Computed values

An O atom (bonded to 3 In and 1 Zn; 2.47 Å from the defect) at an O vacancy (charge +2; the missing O was bonded to 3 In and 1 Ga; nearest metals In at 2.2 Å, In at 2.3 Å, Ga at 2.3 Å, In at 2.7 Å and In at 3.4 Å) in a-InGaZnO4 model prepared by cooling at 270 K/ps was studied in r²SCAN (remark: such values missed their lab check; a learned potential made the glass; the structure isn't a minimum in HSE06), where its ¹⁷O quadrupolar coupling constant C_Q equals 2.89 MHz and its asymmetry ηQ of the quadrupole coupling tensor equals 0.18.